Simulation summary

HSE06 hybrid DFT gives interstitial H near the interface of nitrided SiO2 on Si0.75Ge0.25(110) strained to Si (depth of 0.5 Å in amorphous SiO$_2$ from interface 1, 1 N neighbor(s) in charge state +1, 1 Si neighbor(s) in charge state -1) (remark: one site in one model; one charge is only metastable; the H stays a proton, with its electrons on the stack's own atoms; this method missed its lab check; includes rebonding) a vertical level above valence band of Si0.75Ge0.25 (charge 0 to +1) of 0.58 eV, a relaxation energy after the vertical transition (charge 0 to +1) of 0.82 eV and a mass-weighted displacement ΔQ between the charge states (+1/0) of 4.1 amu^½ Å.